Computed values

Formula, Case, Theory, Remark, Result
V_O + F near the Al2O3/In0.5Ga0.5As(001) interface with cation termination, "0.1 Å inside In0.5Ga0.5As from interface 1, the cation-terminated top In0.5Ga0.5As (001) surface capped by Al2O3", TASK, one site in one model; one charge is only metastable; includes a wider rearrangement of the stack; the same calculation in HSE06 missed its lab check, (+1/0) charge transition level above the VBM of In0.5Ga0.5As 1.25 eV; (+1/-1) charge transition level above the VBM of In0.5Ga0.5As 0.93 eV
In vacancy near the interface of pseudomorphic In0.5Ga0.5As on InP(001), "2.2 Å into the In0.5Ga0.5As from interface 1, site bonded to 4 As", DFT-HSE06, one site in one model; one charge is only metastable; the defect moves or rebonds away from this site; not converged with the cell's size; this method missed its lab check, "(+1/0) charge transition level above the VBM of In0.5Ga0.5As 0.73 eV; thermodynamic transition level (+1/0), energy below the conduction band edge of In0.5Ga0.5As -0.22 eV; (+1/0) charge transition level above the VBM of InP 1.20 eV; thermodynamic transition level (+1/0), energy below the conduction band edge of InP 0.13 eV"